1. orthorhombic ordered Cs$_{0.5}$Rb$_{0.5}$C [Pnma, no. 62]: r2SCAN shear modulus G 7 GPa, Young's modulus (Y) 18 GPa
2. triclinic ordered Zr$_{0.875}$Ti$_{0.125}$O$_{2}$ [P1, no. 1]: r2SCAN shear modulus G 97.7 GPa, Young's modulus (Y) 251 GPa
3. rhombohedral Al$_{8}$C$_{3}$N$_{4}$ [R-3m, no. 166]: r2SCAN shear modulus G 115.6 GPa, Young's modulus (Y) 287 GPa
4. tetragonal LiGaH$_{4}$ [I-42m, no. 121]: r2SCAN+rVV10 shear modulus G 10.9 GPa, Young's modulus (Y) 27.5 GPa
5. cubic NiGa [P2$_{1}$3, no. 198]: r2SCAN shear modulus G 71 GPa, Young's modulus (Y) 186 GPa
6. tetragonal LiLuS$_{2}$ [I4$_{1}$/amd, no. 141]: r2SCAN shear modulus G 44.4 GPa, Young's modulus (Y) 107 GPa
7. monoclinic SiB$_{3}$N$_{3}$H$_{4}$ [P2$_{1}$/c, no. 14]: r2SCAN+rVV10 shear modulus G 44 GPa, Young's modulus (Y) 107 GPa
8. cubic KTlO [F-43m, no. 216]: r2SCAN+rVV10 shear modulus G 10.7 GPa, Young's modulus (Y) 27.5 GPa
9. BaSnP2S6 [Pc]: r2SCAN+rVV10 shear modulus G 12.2 GPa, Young's modulus (Y) 31.5 GPa
10. hexagonal TlEr$_{2}$In$_{3}$O$_{9}$ [P6$_{3}$cm, no. 185]: r2SCAN shear modulus G 51 GPa, Young's modulus (Y) 138 GPa
11. orthorhombic NaTi$_{3}$N$_{4}$ [Cmmm, no. 65]: r2SCAN shear modulus G 184.5 GPa, Young's modulus (Y) 439 GPa
12. tetragonal Pd$_{2}$CuZn [P4/mmm, no. 123]: r2SCAN shear modulus G 62 GPa, Young's modulus (Y) 165 GPa
13. tetragonal KZnPS$_{4}$ [I-4, no. 82]: r2SCAN+rVV10 shear modulus G 16.3 GPa, Young's modulus (Y) 41.1 GPa
14. orthorhombic LaAgSn$_{2}$O$_{6}$ [Pmn2$_{1}$, no. 31]: r2SCAN shear modulus G 73 GPa, Young's modulus (Y) 192 GPa
15. trigonal CaIn$_{4}$P$_{4}$ [P-3m1, no. 164]: r2SCAN shear modulus G 36 GPa, Young's modulus (Y) 90 GPa
16. filled skutterudite CeFe4P12 [Im-3]: r2SCAN shear modulus G 145 GPa, Young's modulus (Y) 339 GPa